- tetragonal Au12Ag3Cr (#123): r2SCAN d_NN(Au–Au) 2.87 Å, NN Cr–Au separation 2.87 Å, NN Ag–Au separation 2.91 Å